Calculated properties

1. gas-phase reaction Al(CH$_3$)$_2$Cl + N$_2$H$_4$ → Al(NH$_2$NH)(CH$_3$)$_2$ + HCl: ωB97X-D3(BJ) Al-N distance (new bond in the first product) 1.84 Å, Al-N Mayer bond order (new bond in the first product) 1.37, Hirshfeld charge on the Al in the first product 0.52 e, H-Cl distance (new bond in the second product) 1.28 Å, H-Cl Mayer bond order (new bond in the second product) 0.99
2. Ga$_2$Zr (No. 65), DFT-r2SCAN optimised structure, a$_0$ < c$_0$ < b$_0$: GGA-PBEsol ballistic conductance per area (across the (001) plane) 0.310 ×10¹⁵ S/m², ballistic conductance per area (across the (100) plane) 0.468 ×10¹⁵ S/m², ballistic conductance per area (across the (010) plane) 0.420 ×10¹⁵ S/m², ballistic conductance per area (across the (110) plane) 0.469 ×10¹⁵ S/m², ballistic conductance per area (across the (101) plane) 0.422 ×10¹⁵ S/m², ballistic conductance per area (across the (011) plane) 0.325 ×10¹⁵ S/m²
3. α-cristobalite SiO2(101) with 4.9 single silanols per nm², reaction O-Mg(C5H5)* + NH3 → O-Mg(NH2)* + CpH (co-reactant's ligand exchange; following O-H* + MgCp2 → O-Mg(C5H5)* + CpH; the grafted Mg is bonded to one O and one OH of the surface), 1.63 nm² cell: r²SCAN+rVV10 (remark: this method missed its lab check on barriers; other bonds change too) reverse barrier (from the adsorbed products) 1.48 eV
4. amorphous indium-gallium oxide (2:1 In:Ga), O atom (bonded to 1 In and 2 Ga; 3.33 Å from the defect) at interstitial H (charge -1; as a hydroxyl; nearest metals In at 2.4 Å, In at 2.6 Å, In at 2.7 Å, In at 2.8 Å and Ga at 3.1 Å): LAK on r²SCAN geometries (remark: such values missed their lab check; a learned potential made the glass; metals trap two of the electrons, and in HSE06 such forms are almost never as stable as charge +1) quadrupole coupling C_Q of ¹⁷O 4.68 MHz
5. Ti(CH$_3$CH(CH$_2$)CH$_3$)Br$_3$* → TiBr$_3$* + CH$_3$CH(CH$_2$)CH$_3$* on the Al-terminated γ-TiAl(110) surface: rev-vdW-DF2 (remark: this method missed its lab check) activation barrier from the adsorbed reactant 0.39 eV
6. gas-phase reaction Bi(OiPr)3 + H2O → Bi(OH)(OiPr)2 + iPrOH: ωB97M(2)//PBE0-D3(BJ) (remark: not checked against measurements) reaction enthalpy at 298 K 7.4 kJ/mol
7. WF$_6$ adsorbed on a β-Si$_3$N$_4$(0001) surface terminated with 6.0 NH$_2$ nm⁻² and 6.0 NH nm⁻², molecular adsorbate, areal density 0.67 nm⁻²: CCSD(T)-corrected RPA+rSE//r²SCAN+rVV10 (remark: not checked against measurements) adsorption energy (negative if bound) -0.93 eV
8. oxygen vacancy in amorphous In–Ga–Zn–O (In:Ga:Zn = 2:3:1), realization no. 1 of the 174-atom cell, electron chemical potential at the CBM, atomic reference ½O$_2$: HISS (remark: a learned potential made the glass; not checked against measurements) formation energy at the most stable site (charge +2) 3.19 eV, formation energy at the most stable site (charge 0) 2.84 eV
9. rutile TiO$_2$ with 2 Ti replaced by Zr in a supercell of 8 formula units, single SQS, zero stress, space group P1, ideal rutile axes with a ≤ b: r²SCAN+rVV10 (remark: not checked against measurements) lattice constant a 4.662 Å, lattice constant b 4.663 Å, lattice constant c 3.029 Å, volume per formula unit 32.92 Å³, largest deviation of a cell angle from 90° 0.2 degrees
10. H$_2$O adsorbate on a clean In$_{0.5}$Ga$_{0.5}$As(110) substrate, molecular adsorbate, areal density 0.69 nm⁻²: RPA+rSE@PBEsol//r²SCAN+rVV10 (remark: this method missed its lab check; the alloy is an ordered stand-in) adsorption energy (negative if bound) -0.85 eV
11. gas-phase ion-pair dissociation e⁻ + ScOBr → ScBr⁺ + O⁻ + e⁻: r²SCAN-D4//ωB97X-D3(BJ) (remark: not checked against measurements) thermochemical threshold energy at 0 K 12.29 eV
12. Zn,O-codoped wurtzite Al$_{0.67}$Sc$_{0.33}$N with 2.08% of the cation sites occupied by Zn and 2.08% of the anion sites by O, zero external stress, random alloy modelled by one Al$_{31}$Sc$_{16}$ZnN$_{47}$O SQS: LDA longitudinal sound speed along c at open circuit 8.40 km/s
13. amorphous multicomponent oxide with In, Ga and Zn cations in a mole ratio of 1:2:1, O atom (bonded to 1 In, 2 Ga and 1 Zn; to 2 Ga and 1 Zn without the defect; 3.51 Å from the defect) at an O vacancy (charge 0; the missing O was bonded to 3 Ga; nearest metals Ga at 1.6 Å, Ga at 1.8 Å, Ga at 2.4 Å, Zn at 2.7 Å and Ga at 3.5 Å): r²SCAN (remark: not checked against measurements; a learned potential made the glass; with the core hole its sign may differ) initial-state O 1s binding-energy shift (relative to its element's mean in the defect-free film) 0.38 eV, initial-state O 1s binding-energy shift (relative to the same atom without the defect) 0.17 eV
14. hydroxylated monoclinic ZrO2(-111), with 4.5 bridging OH per nm², reaction O-H* + MoO2Cl2 → O-MoO2Cl* + HCl, 1.33 nm² cell, gas at 10 Pa: transition-state theory on HSE06-D3(BJ)//r²SCAN+rVV10 (remark: r2SCAN+rVV10 missed its lab check on sticking probabilities; a higher saddle may lie on the way; the saddle covers only part of the step) log10 of the reverse rate constant in s⁻¹ (250 °C) 6.6, log10 of the reaction probability per collision (250 °C) 0.0
15. gaseous Ru(EtCp)Et(CO), name: carbonyl(ethyl)(ethylcyclopentadienyl)ruthenium: PBE0-D3(BJ)//ωB97X-D3(BJ) (remark: not checked against measurements) vertical ionization energy 7.33 eV, adiabatic ionization energy 6.88 eV, adiabatic electron affinity (the anion is rearranged) 0.66 eV, anion vertical detachment energy (the anion is rearranged) 1.70 eV
16. TaSnS$_2$ (No. 194), r2SCAN lattice parameters and atomic positions: HSE06 + Boltzmann transport with a constant mean free path (remark: not checked against measurements) transverse orbital magnetoresistance Δρ/ρ (averaged over three axes, with field times mean free path at 100 T nm) 1.7 %, transverse orbital magnetoresistance Δρ/ρ (averaged over three axes, with field times mean free path at 1000 T nm) 22 %, longitudinal orbital magnetoresistance Δρ/ρ (averaged over three axes, with field times mean free path at 100 T nm) 0.71 %, longitudinal orbital magnetoresistance Δρ/ρ (averaged over three axes, with field times mean free path at 1000 T nm) 4.5 %
17. amorphous indium-gallium oxide (3:1 In:Ga), O atom (bonded to 3 In; 2.58 Å from the defect) at interstitial H (charge -1; as H on metal; nearest metals In at 1.8 Å, In at 2.2 Å, In at 2.5 Å, In at 3.0 Å and In at 3.1 Å): r²SCAN (remark: such values missed their lab check; a learned potential made the glass; usually not the lowest form at this charge) quadrupole coupling C_Q of ¹⁷O 4.53 MHz, field-gradient asymmetry η 0.18
18. bare (010) surface of NiSi (space group Pnma, b < a and b < c), intact adsorbed AlEt3, coverage = 0.89/nm2: r²SCAN on r²SCAN+rVV10 geometries (remark: the thin slab distorts; the surface is metastable, as it has a lower form; at best metastable, as a reacted form is lower) work function with the adsorbate 4.45 eV
19. intermediate of the gas-phase silylation Ir(Me-amd)(CO)2 + SiH4 → Ir(SiH3)(CO)2 + HMe-amd, singlet, whose only reacting bonds are the old Ir-N and the new Ir-Si; HMe-amd: N,N'-dimethylacetamidine, Me-amd: N,N'-dimethylacetamidinate: PBE0-D3(BJ)//ωB97X-D3(BJ) (remark: not checked against measurements) enthalpy at 298 K relative to the separated reactants -54.0 kJ/mol
20. amorphous multicomponent oxide with In, Ga and Zn cations in a mole ratio of 5:1:3, Zn atom (bonded to 3 O and 1 H; to 4 O without the defect; 1.66 Å from the defect) at interstitial H (charge -1; as H on metal; nearest metals Zn at 1.6 Å, Zn at 1.7 Å, Zn at 2.9 Å, In at 2.9 Å and Ga at 3.0 Å): r²SCAN (remark: such values missed their lab check; a learned potential made the glass; usually not the lowest form at this charge; the sign means little, as η is near 1) quadrupole coupling C_Q of ⁶⁷Zn -17.0 MHz, field-gradient asymmetry η 0.96
21. first transition state in the aqueous oxidation of the Si-Si bond of Si(OSiH3)2(SiH3)-SiH3 (a cluster model of silicon under its native oxide) by peracetic acid, 3 further explicit waters, etchant at 1 mol/L, multistep oxidation; at this point: Si-O forms and 3 H transfers: ωB97M-V/SMD//B3LYP-D4 Si-Si Wiberg bond order (bond to the leaving group) 0.91, intrinsic atomic orbital charge on the central Si 1.05 e, intrinsic atomic orbital charge on the leaving Si 0.32 e, Si-O Wiberg bond order (forming bond) 0.33
22. host-network oxygen near the interface of a-InGaZnO$_4$ covered by a-Al$_2$O$_3$, 1.4 Å into the amorphous Al2O3 from interface 2, total charge +1, reaction: among the atoms of O-H, a step that breaks In-O, In-O, In-O, Zn-O, O-Al, O-H, Al-O and Al-O and forms In-O, In-O, In-O, O-Al, O-Al and O-H: HISS (remark: one path at one site in one model; may include a change elsewhere in the stack; the products have a lower arrangement; not checked against measurements) reaction energy (final less initial state) 0.94 eV
23. amorphous multicomponent oxide with In, Ga and Zn cations in a mole ratio of 4:2:3, O atom (neighbours Ga at 1.79 Å (which has 4 O), Zn at 2.03 Å (4 O), In at 2.06 Å (5 O); 2.32 Å from the defect) at an O vacancy (charge +2; the missing O was bonded to 2 In, 1 Ga and 1 Zn; nearest metals Ga at 2.1 Å, In at 2.4 Å, In at 2.5 Å, Zn at 2.7 Å and In at 3.0 Å): LAK with a full core hole on r²SCAN geometries (remark: such values missed their lab check; a learned potential made the glass) shift of the onset of the O K-edge absorption (relative to the same atom without the defect) 0.47 eV, shift of the centroid of the O K-edge absorption (relative to the same atom without the defect) -0.24 eV
24. intermediate formed during Si–O scission of Si(OH)F$_2$-OSi(OH)$_3$ (SiO$_2$ model cluster) by OH⁻ in water, 3 further explicit waters, etchant at 1 mol/L, associative path; at this point: adduct: B3LYP-D4/C-PCM Si-O distance (bond to the leaving group) 1.653 Å